With r²SCAN, we obtain for RuCo2AlC (P4/mmm, #123) a density of states within about 0.2 eV of the Fermi level of 0.406 states/eV per atom, a spin polarisation near the Fermi level of -5.05 % and a largest spin moment on one atom of 0.914 μB.

With GGA-PBEsol, we obtain for MnIr3Al2 (P-3m1) (at 5 GPa) a density of states within about 0.2 eV of the Fermi level of 0.350 states/eV per atom, a spin polarisation near the Fermi level of 90.77 %, a largest spin moment on one atom of 3.345 μB, a magnetocrystalline anisotropy (positive for an easy axis) of 0.290 meV/atom, a magnetocrystalline anisotropy per volume (positive for an easy axis) of 3.530 MJ/m³ and an orbital moment of the most magnetic element of 0.078 μB.

Calculations on a sheet of TaWS2Se2 with HSE yield a density of states within about 0.2 eV of the Fermi level of 0.286 states/eV per atom.

With r²SCAN, we obtain for CoIn2 (Fm-3m, #225) (remark: doubtful: a missing or small moment may come from starting with too little spin, or none) a density of states within about 0.2 eV of the Fermi level of 0.776 states/eV per atom, a mean Fermi velocity of 5.352 10⁵ m/s, a shear modulus (Hill average) of 40.64 GPa, a Young's modulus (Hill average) of 107.0 GPa, an elastic constant C11 of 159.9 GPa and an elastic constant C12 of 65.41 GPa.

Calculations on NbPt5Pd2 (I4/mmm) (on the lattice of NbPt5Cu2) with WC yield a density of states within about 0.2 eV of the Fermi level of 0.840 states/eV per atom.

Calculations on FePd2Se2 (Ibam, #72) (-0.8% uniaxial strain along [010]) with GGA-PBEsol yield a density of states within about 0.2 eV of the Fermi level of 0.517 states/eV per atom, a largest spin moment on one atom of 0.000 μB, an energy relative to the unstrained cell of 0.370 meV/atom and a uniaxial stress, positive in tension of -1.291 GPa.

Calculations on Sc5IrIn4 (P4/mmm) (+0.5% biaxial strain in the (001) plane) with LDA (VWN) yield a density of states within about 0.2 eV of the Fermi level of 0.833 states/eV per atom.

Calculations on Pd2PtC2 (C2, #5) (on the lattice of Pd2PtB2) with r²SCAN yield a density of states within about 0.2 eV of the Fermi level of 0.390 states/eV per atom.

With DFT-LDA, we obtain for PtWS4 (R-3m, #166) (on the lattice of PtWSe4) a density of states within about 0.2 eV of the Fermi level of 0.275 states/eV per atom.

Calculations on CeNi (Pm-3m, #221) with HSEsol+SOC yield a density of states within about 0.2 eV of the Fermi level of 1.263 states/eV per atom, a mean Fermi velocity of 3.462 10⁵ m/s and an energy relative to the Cmcm structure of 151.5 meV/atom.

Calculations on Ni5Al3 (P3m1, #156) with AM05+SOC yield a density of states within about 0.2 eV of the Fermi level of 1.015 states/eV per atom, a largest spin moment on one atom of 0.598 μB and a largest orbital moment on one atom, in size of 0.057 μB.

With GGA-PBEsol, we obtain for ordered Zr2In0.5Ga0.5 (C2/m, #12) (remark: doubtful: the average over energy may be far from the value at the Fermi level itself, and can even change the other way) a density of states within about 0.2 eV of the Fermi level of 0.763 states/eV per atom.

With AM05, we obtain for Y2ZrCu6 (P6/mmm) a density of states within about 0.2 eV of the Fermi level of 0.697 states/eV per atom.

With vdW-DF-C09, we obtain for TaSe2 (R3m) (at 6 GPa) a density of states within about 0.2 eV of the Fermi level of 0.781 states/eV per atom, a mean Fermi velocity of 2.922 10⁵ m/s, a shear modulus (Hill average) of 49.18 GPa, a Young's modulus (Hill average) of 125.7 GPa, an elastic constant C11 of 199.8 GPa and an elastic constant C12 of 67.56 GPa.

With GGA-PBEsol, we obtain for Ta3Ag (Cmmm, #65) (at 8 GPa) a density of states within about 0.2 eV of the Fermi level of 0.752 states/eV per atom, a mean Fermi velocity of 4.233 10⁵ m/s, a shear modulus (Hill average) of 68.92 GPa, a Young's modulus (Hill average) of 187.1 GPa, a Poisson's ratio (Hill average) of 0.357 and a longitudinal speed of sound in a polycrystal of 4.380 km/s.

With optB88-vdW, we obtain for rock-salt GaTe (at 2 GPa) a density of states within about 0.2 eV of the Fermi level of 0.414 states/eV per atom and a mean Fermi velocity of 11.02 10⁵ m/s.

Calculations on LaMn2In2B (P4/mmm, #123) with BEEF-vdW yield a density of states within about 0.2 eV of the Fermi level of 0.649 states/eV per atom, a spin polarisation near the Fermi level of 35.51 % and a largest spin moment on one atom of 2.688 μB.

With TM, we obtain for WSn2Se6 (P-6m2, #187) (on the lattice of WMo2Se6) a density of states within about 0.2 eV of the Fermi level of 0.218 states/eV per atom.

Calculations on AgLa2O3H (Immm, #71) with r²SCAN yield a density of states within about 0.2 eV of the Fermi level of 0.104 states/eV per atom.

Calculations on Sn4Pb (P-3m1) with r²SCAN yield a density of states within about 0.2 eV of the Fermi level of 0.502 states/eV per atom.

Calculations on D0a NbNi3 (+1.5% shear strain between [010] and [100]) with r2SCAN+rVV10+SOC yield a density of states within about 0.2 eV of the Fermi level of 0.619 states/eV per atom.

Calculations on Na2AlF6 (P-3m1, #164) (at 15 GPa) with GGA-PBEsol yield a density of states within about 0.2 eV of the Fermi level of 0.914 states/eV per atom, a shear modulus (Hill average) of 35.14 GPa, a Young's modulus (Hill average) of 95.98 GPa, an elastic constant C11 of 179.9 GPa, an elastic constant C12 of 95.95 GPa and an elastic constant C13 of 92.85 GPa.

With r²SCAN, we obtain for Mg4Sb2N (I4/mmm, #139) a density of states within about 0.2 eV of the Fermi level of 0.395 states/eV per atom, a shear modulus (Hill average) of 24.31 GPa, a Young's modulus (Hill average) of 65.17 GPa, an elastic constant C11 of 99.05 GPa, an elastic constant C12 of 58.80 GPa and an elastic constant C13 of 43.46 GPa.

Calculations on Cu7Sn3 (C2/m) (+3% uniaxial strain along [001], other dimensions held) with r²SCAN yield a density of states within about 0.2 eV of the Fermi level of 0.298 states/eV per atom.

Calculations on La4RhLi2In (R-3m, #166) with GGA-PBEsol yield a density of states within about 0.2 eV of the Fermi level of 0.919 states/eV per atom.

Calculations on C49 ZrSi2 (+2% biaxial strain in the (010) plane) with DFT-LDA yield a density of states within about 0.2 eV of the Fermi level of 0.261 states/eV per atom.

Calculations on beta-WB (+1.2% biaxial strain in the (001) plane) with r²SCAN yield a density of states within about 0.2 eV of the Fermi level of 0.397 states/eV per atom, a mean Fermi velocity of 6.676 10⁵ m/s, an energy relative to the unstrained cell of 5.872 meV/atom and a mean in-plane stress, positive in tension of 7.095 GPa.

With GGA-PBEsol, we obtain for TiAlMo5 (Fmm2, #42) a density of states within about 0.2 eV of the Fermi level of 0.723 states/eV per atom.

With OFR2, we obtain for In3AlP4 (R-3m) (+3% uniaxial strain along [0001]) (remark: doubtful) a density of states within about 0.2 eV of the Fermi level of 0.497 states/eV per atom.

Calculations on MgLa2NiIn (P4/mmm, #123) (+1.5% shear strain between [110] and [001]) with DFT-LDA yield a density of states within about 0.2 eV of the Fermi level of 0.814 states/eV per atom.

Calculations on Mo4Ir2PtAg (Pmm2, #25) (+1.5% biaxial strain in the (001) plane) with r2SCAN-L yield a density of states within about 0.2 eV of the Fermi level of 0.600 states/eV per atom.

Calculations on CaIn2Pb (P4/mmm) with AM05 yield a density of states within about 0.2 eV of the Fermi level of 0.451 states/eV per atom and a mean Fermi velocity of 7.844 10⁵ m/s.